DFT results

HSE06 hybrid DFT predicts that BaSrAg₂O₈ (space group No. 1) has a theoretical band gap of 2.12 eV.
HSE06 hybrid DFT gives MgSc₂ZrO (space group No. 123) a theoretical band gap of 0.00 eV.